Simulation summary

crystal  symmetry  system  theory  near-Fermi-level density of states (DOS, window half-width ≈ 0.2 eV) [states/eV per atom]  E_strain [meV atom⁻¹]  average of the two in-plane principal stresses (tension taken as positive) [GPa]
PdAuZn  Cm  ε_biax = -2.25% in the (001) plane, all other strains zero  r2SCAN meta-GGA  0.208  18.05  -8.957